RuSi (ruthenium monosilicide) (Pm$\bar{3}$m), stretched equally in all directions within (110), thickness unconstrained by RPBE (remark: past the first instability in r2SCAN) → mean in-plane Cauchy stress at a biaxial strain of 6% 16.9 GPa, mean in-plane Cauchy stress at a biaxial strain of 8% 19.7 GPa, mean in-plane Cauchy stress at a biaxial strain of 10% 21.4 GPa, mean in-plane Cauchy stress at a biaxial strain of 12% 22.0 GPa, mean in-plane Cauchy stress at a biaxial strain of 14% 21.3 GPa
4H-silicon carbide, Cl$_{C}$, 4H, C(h) site, q = -1 by PBEsol (partly with r2SCAN force constants) + T-matrix (remark: not checked against measurements; the defect's scattering is probably a little low; a charged defect's resonance can depend on the cell's size; from a small supercell, whose images affect the defect strongly) → f$_{res}$,min from the phonon scattering phase shifts, sharp or broad resonance 5.8 THz
Li_i in amorphous GeS$_{2}$, in charge state 0, mean value across supercells by r2SCAN (remark: not checked against measurements; a learned potential made the glass; charge or spin leaves the guest in some cells; the guest binds to a flaw of the glass in some cells; the glass settles at the lowest site, which raises the barrier) → barrier for 10 Å migration out of its deepest site 0.58 eV
chd ligand (1,3-cyclohexadiene) bound to the Ir(100) surface, chd: 1,3-cyclohexadiene by rev-vdW-DF2 → zero-point energy change on adsorption (ΔZPE) 0 eV, sum of net atomic Bader charges over the adsorbate -0.13 e, ΔΦ$_{ads}$ at an area of 1.19 nm² per adsorbate -0.86 eV, maximum harmonic vibrational wavenumber of the adsorbate 2965 cm^-1
Si on Ga's site with added H near the interface of Si3N4 on the polar faces of GaN, in the GaN, 3.3 Å away from interface 1 with Si$_{3}$N$_{4}$, gallium face (0001) by TASK (remark: one site in one model; shallow levels aren't counted; the passivant doesn't stay bonded at the defect; its depth differs with its charge) → stable charge state q at E$_{F}$ = E$_{V}$ (GaN) 2 e, stable charge state at the CBM of GaN 0.00 e
H loss from SiH$_{4}$* to give SiH$_{3}$* and H* on the Si-terminated (111) facet of NiSi$_{2}$ already carrying 15.6 Ni adatoms per nm², lateral cell area: 1.15 nm² by harmonic transition-state theory on RPBE//rev-vdW-DF2 → log10(k$_{f}$/s⁻¹) at 200 °C 11.4, log10(k$_{f}$/s⁻¹) at 300 °C 11.6, log10(k$_{f}$/s⁻¹) at 400 °C 11.7, log₁₀(k_−1/s⁻¹), reverse step, per site with θ = 1 for each reacting adsorbate, T = 300 °C 11.5, log10 of the reactive sticking probability at 300 °C 0.0
C$_{2}$H$_{4}$ on the GaN(0001) surface with 3/4 ML OH and 1/4 ML H$_{2}$O on the top Ga atoms, intact molecule, surface coverage 0.95 nm^-2 by HSE06-D3//r2SCAN+rVV10 (remark: not checked against measurements; the slab has an unscreened polarization field; the surface is metastable, as it has a lower form) → adsorption energy, negative when adsorption is favourable -0.30 eV
the reaction Ni(acac)2* → Ni(acac)* + acac* on Al/Ni-terminated NiAl(110) precovered with 7.3 CH3 per nm², 1.64 nm² cell, acac: acetylacetonate by harmonic transition-state theory on RPBE//rev-vdW-DF2 (remark: the layer rearranges into a higher form than its reference, and a lower one may exist; getting through the layer probably has a higher barrier; DFT didn't follow the whole path; may be too fast, as any rise to the separated fragments isn't counted) → base-10 logarithm of the reaction probability per incident gas molecule at 300 °C, if not blocked by the layer -28.2